When the hafnium zirconium titanium sulfide HfZrTi2S8 (space group P-1) is calculated with HSE06+D3, the mean separation ⟨d⟩ between hafnium and its 6 closest neighbors is 2.514 Å.
We ran DFT-LDA on Br1 H1 I1 Y1 (space group P63mc) (remark: doubtful: it includes the strain energy of another functional's geometry) and found that its E_form is -1.7 eV per atom.
When As2 Ga2 In5 Sb5 (space group R3m) is calculated with r2SCAN meta-GGA, the a is 4.462 Å and the c is 76.67 Å.
We ran mBEEF on the (010) surface plane of potassium lithium bromide KLiBr2 (space group Cmcm) (7.2 Å thin film) and found that its E_vac − E_CBM is 2.5 eV.
When the (11-20) surface plane of barium copper selenide BaCu2Se2 (space group P-3m1) (8.3 Å thin film) is calculated with DFT (PBEsol), the E_vac − E_CBM is 2.5 eV.
When the neutral point defect V_{In} in β-indium monoselenide (32 atoms per supercell) is calculated with HSE06+D3(BJ), the computed energy separation between the highest filled and lowest empty states is 0.000 eV.
When Zr11TaCo2Ga4 intermetallic (space group Amm2) is calculated with rev-vdW-DF2, the electronic density of states near the Fermi level (within about 0.4 eV) is 1.075 states/eV per atom.
When the (10-10) surface plane of La2Pd6Sn intermetallic (space group P-3m1) (9.9 Å thin film) is calculated with rev-vdW-DF2 (remark: doubtful), the electronic density of states near the Fermi level (within about 0.2 eV) is 0.647 states/eV per atom.
When the neutral point defect V_{Se} (site 1 of 2) in Mg1 Pb3 S2 Se2 (space group Pmm2) (32 atoms per supercell) is calculated with DFT (PBEsol), the computed energy separation between the highest filled and lowest empty states is 0.140 eV.
We ran r2SCAN0 on the point defect C_{N} (site 2 of 3) in Al5 Ga1 N5 P1 (space group R3) (1 of 10 replaced) and found that its computed largest spacing between adjacent energy levels near the Fermi level is 2.757 eV, its computed energy separation between the highest filled and lowest empty states is 0.000 eV, its M_tot per cell is 1 μB and its largest atomic spin magnetic moment is 0.249 μB.
We ran HSE06 hybrid DFT on the Cl1 I1 Pb1(100) surface (space group P4/nmm) (7.1 Å thin film) and found that its surface energy σ is 0.1 J/m².
When the point defect Br_{Se} (site 4 of 4) in Pt5 S1 Se4 Te5 (space group P3m1) (1 of 12 replaced) is calculated with rVV10, the electronic density of states near the Fermi level (within about 0.4 eV) is 0.430 states/eV per atom.
When the point defect Pd_{Ag} (8-fold site) in SrAg4Zn intermetallic (space group P-6m2) (1 of 24 replaced) is calculated with r2SCAN-L (remark: doubtful: it includes the strain energy of another functional's geometry), the substitutional energy is -0.6 eV.
When the point defect Pd_{In} in A15 Nb3In (1 of 8 replaced) is calculated with r2SCAN meta-GGA (remark: doubtful), the substitutional energy is -0.4 eV.
When the neutral point defect Se_{i} in potassium scandium selenide KScSe2 (space group R-3m) (supercell size: 28 atoms, reference: pure elements) is calculated with optB88-vdW (remark: doubtful: it includes the strain energy of another functional's geometry), the E_form is 2.0 eV.
We ran r2SCAN meta-GGA on the neutral point defect Ge_{Ru} in tungsten ruthenium germanide WRu3Ge4 (space group R3) (supercell size: 32 atoms, reference: pure elements) and found that its E_form is 2.3 eV.